First-principles data

| Compound | Case | Method | Remark | Cl-Sc separation in the product between the intended bonding partners [Å] | r(C–O) for the newly formed bond, product [Å] |
|---|---|---|---|---|---|
| clean Sc₂O₃(111) surface of the bixbyite phase | ligand transfer O* + CCl4 → O-CCl3* + Cl*, which hands Cl to a top Sc atom (originally bonded to 5 O), lateral cell area of 1.67 nm² | r2SCAN+rVV10 | the ligand ends on another atom | 4.29 | 1.31 |